Crystal  Symmetry  Case  Method  Remark  Result
theta-Al2O3  C2/m  vacancy of Al, in its lowest form at each charge  DD-r²SCAN  a doubtful state; not checked against measurements  lowest diagonal component of the elastic dipole tensor in its principal axes, for charge state -3 and a Fermi level at the valence band edge (positive if it swells the crystal) -19.3 eV; middle principal elastic dipole moment at charge -3, Fermi level at VBM (sign convention: positive expands the crystal) 2.0 eV; largest elastic dipole eigenvalue at charge -3, Fermi energy at the valence-band maximum (positive if the lattice expands) 13.5 eV
180° domain wall on the (31-40) plane in wurtzite CuBr  -  IDB* wall with one kink per 3.5 unit cells, moving by kink propagation, +3% biaxial strain in the basal plane  HSE06 on r²SCAN+rVV10 geometries  not checked against measurements; small changes of the gap are unreliable  computed bandgap (of a single domain, on the supercell's k-mesh) 2.17 eV; computed bandgap (with the walls, on the supercell's k-mesh) 2.16 eV; upward shift of the valence band top from its single-domain position -0.04 eV; ΔE_c relative to a single domain -0.05 eV
amorphous Si3N4 with 4.3 NH2 and 4.3 NH per nm²  -  aniline adsorbed, 1.16 nm² cell, gas at 10 Pa  transition-state theory on optB88-vdW//r²SCAN+rVV10  not checked against measurements; one patch of a glass that a learned potential made; the reference surface relaxed to a lower form; the slab has a lower form  log10 of the fractional coverage of physisorbed or chemisorbed intact molecules in equilibrium with the gas at 250 °C, not counting reactions -4.4
non-crystalline InGaZnO4  -  Ga atom (bonded to 4 O; 3.45 Å from the defect) at an O vacancy (charge +2; the missing O was bonded to 3 In and 1 Ga; nearest metals Ga at 2.2 Å, In at 2.2 Å, In at 2.3 Å, In at 2.6 Å and Ga at 3.4 Å)  r2SCAN  such values missed their lab check; a learned potential made the glass  ⁷¹Ga quadrupole coupling C_Q (eQV_zz/h) 14.9 MHz; asymmetry parameter of the nuclear quadrupole interaction 0.24